Calculated properties

The 9 non-hydroxyl O atoms (those within 4 Å of the defect) at interstitial H (charge -1; as a hydroxyl; nearest metals In at 2.6 Å, In at 2.7 Å, In at 2.7 Å, In at 3.2 Å and In at 3.2 Å) in amorphous In$_2$O$_3$ (a-In$_2$O$_3$) was studied in r2SCAN (remark: not checked against measurements; a learned potential made the glass; it may ionize in a larger cell; metals trap two of the electrons, and in HSE06 such forms are almost never as stable as charge +1; includes a lasting rearrangement of the glass; without the cell's charged background, about 0.2 eV higher per unit of positive charge), where its mean O 1s binding energy shift in the initial-state approximation, relative to the same atoms without the defect equals 0.24 eV.
Within r2SCAN, the 12 O atoms (those within 4 Å of the defect) at an O vacancy holding one H (charge +1; as H on metal; the missing O was bonded to 3 In and 1 Ga; nearest metals In at 2.2 Å, Ga at 2.3 Å, In at 2.3 Å, In at 2.7 Å and Ga at 3.6 Å) in amorphous InGaZnO$_4$ (a-InGaZnO$_4$) (remark: not checked against measurements; a learned potential made the glass; without the cell's charged background, about 0.2 eV higher per unit of positive charge) is found to have a mean O 1s binding energy shift in the initial-state approximation, relative to the same atoms without the defect of 0.00 eV.
The 96 O atoms in amorphous In-Zn-O with In:Zn = 2:1 (defect-free, quenched sample 2) was studied in r2SCAN (remark: not checked against measurements; a learned potential made the glass), where its initial-state ΔBE(O 1s), avg. of the 7 atoms bonded to 1 In + 3 Zn vs. avg. of all O equals 0.02 eV.
Within r2SCAN, the 12 non-hydroxyl O atoms (those within 4 Å of the defect) at interstitial H (charge -1; as a hydroxyl; nearest metals In at 2.6 Å, In at 2.6 Å, In at 2.7 Å, Ga at 2.8 Å and Ga at 2.9 Å) in amorphous In-Ga oxide (In:Ga = 3:1) (remark: not checked against measurements; a learned potential made the glass; it may ionize in a larger cell; metals trap two of the electrons, and in HSE06 such forms are almost never as stable as charge +1; without the cell's charged background, about 0.2 eV higher per unit of positive charge) is found to have a mean O 1s binding energy shift in the initial-state approximation, relative to the same atoms without the defect of 0.01 eV.
The 12 non-hydroxyl O atoms (those within 4 Å of the defect) at interstitial H (charge +1; as a hydroxyl; nearest metals Ga at 2.4 Å, In at 2.5 Å, Ga at 2.6 Å, In at 2.7 Å and Ga at 2.8 Å) in amorphous In-Ga oxide (In:Ga = 1:2) was studied in r2SCAN (remark: not checked against measurements; a learned potential made the glass; without the cell's charged background, about 0.2 eV higher per unit of positive charge), where its mean O 1s binding energy shift in the initial-state approximation, relative to the same atoms without the defect equals 0.07 eV.
The 11 O atoms (those within 4 Å of the defect) at interstitial H (charge -1; as H on metal; nearest metals Zn at 1.6 Å, In at 1.8 Å, In at 3.0 Å, Ga at 3.2 Å and In at 3.2 Å) in non-crystalline In–Ga–Zn oxide with [In]:[Ga]:[Zn] = 4:1:1 was studied in r2SCAN (remark: not checked against measurements; a learned potential made the glass; usually not the lowest form at this charge; without the cell's charged background, about 0.2 eV higher per unit of positive charge), where its mean O 1s binding energy shift in the initial-state approximation, relative to the same atoms without the defect equals -0.18 eV.
Within r2SCAN, the 9 non-hydroxyl O atoms (those within 4 Å of the defect) at interstitial H (charge -1; as a hydroxyl; nearest metals In at 2.5 Å, In at 2.7 Å, Zn at 2.7 Å, In at 2.8 Å and Ga at 3.0 Å) in non-crystalline In–Ga–Zn oxide with [In]:[Ga]:[Zn] = 2:1:1 (remark: not checked against measurements; a learned potential made the glass; metals trap two of the electrons, and in HSE06 such forms are almost never as stable as charge +1; includes a lasting rearrangement of the glass; without the cell's charged background, about 0.2 eV higher per unit of positive charge) is found to have a mean O 1s binding energy shift in the initial-state approximation, relative to the same atoms without the defect of 0.24 eV.
Within r2SCAN, the 12 O atoms (those within 4 Å of the defect) at an O vacancy (charge 0; the missing O was bonded to 2 In and 2 Zn; nearest metals Zn at 1.7 Å, In at 2.2 Å, In at 2.6 Å, Zn at 3.0 Å and Ga at 3.1 Å) in non-crystalline In–Ga–Zn oxide with [In]:[Ga]:[Zn] = 1:1:2 (remark: not checked against measurements; a learned potential made the glass) is found to have a mean O 1s binding energy shift in the initial-state approximation, relative to the same atoms without the defect of 0.03 eV.
The 12 O atoms (those within 4 Å of the defect) at an O vacancy (charge 0; the missing O was bonded to 1 In, 1 Ga and 2 Zn; nearest metals Ga at 1.7 Å, In at 1.9 Å, Zn at 2.4 Å, Zn at 2.9 Å and Zn at 2.9 Å) in amorphous In-Ga-Zn oxide (In:Ga:Zn = 3:1:2) was studied in r2SCAN (remark: not checked against measurements; a learned potential made the glass; includes a lasting rearrangement of the glass), where its mean O 1s binding energy shift in the initial-state approximation, relative to the same atoms without the defect equals 0.08 eV.
The 11 O atoms (those within 4 Å of the defect) at an O vacancy (charge 0; the missing O was bonded to 3 In; nearest metals In at 1.9 Å, In at 2.0 Å, In at 2.3 Å, In at 3.5 Å and In at 3.8 Å) in non-crystalline In–Ga–Zn oxide with [In]:[Ga]:[Zn] = 10:1:1 was studied in r2SCAN (remark: not checked against measurements; a learned potential made the glass; it may ionize in a larger cell), where its mean O 1s binding energy shift in the initial-state approximation, relative to the same atoms without the defect equals 0.08 eV.
The 10 O atoms (those within 4 Å of the defect) at interstitial H (charge -1; as H on metal; nearest metals Zn at 1.6 Å, Zn at 1.7 Å, Zn at 2.6 Å, Zn at 2.6 Å and Zn at 2.8 Å) in amorphous In-Zn oxide (In:Zn = 1:3) was studied in r2SCAN (remark: not checked against measurements; a learned potential made the glass; usually not the lowest form at this charge; includes a lasting rearrangement of the glass; without the cell's charged background, about 0.2 eV higher per unit of positive charge), where its mean O 1s binding energy shift in the initial-state approximation, relative to the same atoms without the defect equals 0.03 eV.
Within PBEsol on r2SCAN geometries, the model's 2 O atoms bonded to three Al and one Ti in the amorphous Al2O3 in a stack of amorphous Al2O3 between TiN(001) electrodes with 5.2 more O per nm² (remark: atoms' shifts narrowly missed their lab check; one small model of the interface; the stack has a lower, rebuilt form; the shift's zero is unsure by a few tenths of an eV) is found to have a mean O 1s initial-state CLS with respect to the average line position 3–5.5 Å from the metal in a-Al$_2$O$_3$ of 0.64 eV, a lowest O 1s binding energy shift in the initial-state approximation, relative to the average binding energy in amorphous Al$_2$O$_3$ at 3–5.5 Å from the metal of 0.51 eV and a maximum initial-state O 1s core-level shift relative to the mean line in amorphous Al$_2$O$_3$ 3 to 5.5 Å from the metal of 0.77 eV.
Within r2SCAN, the 15 O atoms (those within 4 Å of the defect) at an O vacancy holding one H (charge -1; as H on metal; the missing O was bonded to 3 In and 1 Zn; nearest metals In at 1.7 Å, Zn at 2.1 Å, In at 2.5 Å, In at 2.6 Å and In at 3.4 Å) in amorphous In-Ga-Zn oxide (In:Ga:Zn = 5:1:3) (remark: not checked against measurements; a learned potential made the glass; it may ionize in a larger cell; metals trap two of the electrons, and in HSE06 such forms are almost never as stable as charge +1; without the cell's charged background, about 0.2 eV higher per unit of positive charge) is found to have a mean O 1s binding energy shift in the initial-state approximation, relative to the same atoms without the defect of -0.18 eV.
The 12 non-hydroxyl O atoms (those within 4 Å of the defect) at interstitial H (charge +1; as a hydroxyl; nearest metals Zn at 2.3 Å, Zn at 2.4 Å, Zn at 2.8 Å, In at 2.9 Å and Zn at 2.9 Å) in non-crystalline In–Ga–Zn oxide with [In]:[Ga]:[Zn] = 4:2:3 was studied in r2SCAN (remark: not checked against measurements; a learned potential made the glass; without the cell's charged background, about 0.2 eV higher per unit of positive charge), where its mean O 1s binding energy shift in the initial-state approximation, relative to the same atoms without the defect equals 0.10 eV.
Within PBEsol on r2SCAN geometries, the model's 2 O atoms bonded to two Si and one Ta in the amorphous SiO2 in a stack of amorphous SiO$_2$ sandwiched between TaN(001) electrodes with 4.0 additional O atoms/nm² (remark: atoms' shifts narrowly missed their lab check; one small model of the interface; the shift's zero is unsure by a few tenths of an eV) is found to have a mean O 1s initial-state CLS with respect to the average line position 3–5.5 Å from the metal in a-SiO$_2$ of 0.80 eV, a lowest O 1s binding energy shift in the initial-state approximation, relative to the average binding energy in amorphous SiO$_2$ at 3–5.5 Å from the metal of 0.72 eV and a maximum initial-state O 1s core-level shift relative to the mean line in amorphous SiO$_2$ 3 to 5.5 Å from the metal of 0.89 eV.
Within r2SCAN, the 13 non-hydroxyl O atoms (those within 4 Å of the defect) at interstitial H (charge +1; as a hydroxyl; nearest metals Zn at 2.5 Å, Zn at 2.5 Å, Zn at 2.7 Å, Zn at 2.9 Å and Zn at 3.2 Å) in amorphous Ga-Zn-O with Ga:Zn = 1:2 (remark: not checked against measurements; a learned potential made the glass; includes a lasting rearrangement of the glass; without the cell's charged background, about 0.2 eV higher per unit of positive charge) is found to have a mean O 1s binding energy shift in the initial-state approximation, relative to the same atoms without the defect of 0.00 eV.